Calculated properties

Task: estimate the MACE-MPA-0 (machine-learned potential) result for Br substituting for Se in Hf4AlC2Se [P-6m2] (1 in 4).
Answer: substitution energy 1.07 eV

Q: What does r²SCAN give for Cd substituting for Ga (site 2 of 2) in beta-Ga2Se3 [Cc] (1 in 20)?
A: The lattice constant a is 6.750 Å, the lattice constant b is 11.85 Å, the lattice constant c is 6.670 Å, the mean distance from the doped site to its 4 nearest neighbours is 2.637 Å and the change in volume per atom is 0.592 %.